compound, symmetry, case, method, result, expt.
Ru3Ni, "P-6m2, #187", "biaxial ε∥ = +3%, (0001) plane", r2SCAN, lowest optical phonon frequency at Γ (imaginary shown as negative) 126.5 1/cm, -
TiMoCo4, "F-43m, #216", uniaxial [111] strain of +1.5%, EAM (force field), cell volume per atom 13.2 A^3/atom, -
defect chalcopyrite CdGa2Se4, "I-4, #82", "biaxial ε∥ = -0.5%, (001) plane", PBE, lattice constant a 5.839 Å; length of lattice vector c 11.04 Å; crystallographic density Dx 5.008 g/cm^3; mean nearest-neighbour distance 2.488 Å; d_min(Cd–first shell) 2.682 Å; longest Cd bond length in the first coordination shell 2.682 Å, "unstrained CdGa2Se4 (defect chalcopyrite, I-4): a = 5.743, c = 10.73 Å (298 K), density = 5.32 g/cm³"
Cr3Mn3Bi2, "P-6m2, #187", -, PBEsol, density of states within about 0.2 eV of the Fermi energy 0.910 states/eV per atom; degree of spin polarisation around EF 20.42 %; maximum local spin moment 2.122 μB, -